DFT (PBE) gives C2CuInO6 (R-3, #148) (biaxially strained by +0.75% in the (0001) plane) a strain normal to the (0001) plane of -0.852 %.
DFT (PBEsol) predicts that BrTa2 (C2/m, #12) has a density of states within about 0.2 eV of the Fermi level of 0.694 states/eV per atom, a mean Fermi velocity of 4.051 10⁵ m/s, a shear modulus (Hill average) of 61.17 GPa, a Young's modulus (Hill average) of 157.4 GPa, a Poisson's ratio (Hill average) of 0.287 and a longitudinal speed of sound in a polycrystal of 3.944 km/s.
DFT (PBE) predicts that Nb2O8TiV (Cm, #8) (+1.5% uniaxial strain parallel to [001]) has a magnetic moment of 0.2 μB per atom.
HSE06 hybrid DFT gives ordered Mg0.2Zn0.8S0.8Se0.2 (R3m, #160) (biaxially strained by +2.4% in the (0001) plane) a theoretical band gap of 2.9 eV.
DFT (PBEsol) predicts that NbO5V (Cm, #8) (biaxially strained by +0.8% in the (001) plane) has a theoretical smallest direct gap of 1.829 eV.
DFT (PBEsol) predicts that ordered Ba0.5Sr0.5F2 (P4/nmm, #129) (biaxially strained by +0.5% in the (001) plane) has a volume of 18 Å³ per atom.
r2SCAN meta-GGA gives FeGeSn (Ima2, #46) (FM) (remark: doubtful: it includes the strain energy of another functional's geometry) a formation energy of 0.2 eV per atom.
DFT (PBE) gives Ba2O9SrTi3 (P3m1, #156) a lattice constant a of 5.693 Å, a lattice constant c of 7.013 Å, a density of 5.483 g/cm³ and a mean distance to the nearest neighbour of 2.056 Å.
PBEsol+D3+SOC predicts that ZnSnN2 (P-6m2) has a density of states within about 0.2 eV of the Fermi level of 0.264 states/eV per atom.
DFT-LDA predicts that CoSb6Te2 (P-62m, #189) has a volume of 25 Å³ per atom.
MACE-MPA-0 (machine-learned potential) predicts that AlIn2Sb3 (P3m1, #156) has a volume of 34 Å³ per atom.
DFT (PBE) gives CCaO3 (Ama2, #40) (at a pressure of 2.5 GPa) a static dielectric constant of 8. As measured, CCaO3 (calcite, R-3c) at ambient pressure has a static permittivity of 8.
DFT (PBE) gives As4F4Ge3Zn3 (Imm2, #44) (same cell size and shape as Zn3Ge3P4F4) a mean distance to the nearest neighbour of 2.204 Å and a mean distance from the As site to its 4 nearest neighbours of 2.508 Å.
GFN1-xTB (tight binding) gives N6Ti5Zr (C2/m, #12) (remark: without LO-TO splitting) a highest zone-center phonon of 473 cm⁻¹.
DFT (PBE) gives PdCoB2 (I-4m2) a density of states within about 0.2 eV of the Fermi level of 0.300 states/eV per atom.
DFT (PBE) gives Cu2ScGaO4 (P-31m) a hole mass (harmonic mean over directions) of 2.332 m_e and an energy relative to the P-3m1 order of 6.104 meV/atom.